Simulation summary

HSE06 on r²SCAN geometries gives an O atom (bonded to 2 In, 1 Ga and 1 Zn at 1.87 to 2.18 Å) in low-density a-InGaZnO4 (ρ = 5.24 g/cm³) (melt-quench model no. 4, without defects) (remark: such values missed their lab check; a learned potential made the glass; the sign means little, as η is near 1) a ¹⁷O quadrupole coupling C_Q (eQV_zz/h) of 2.08 MHz.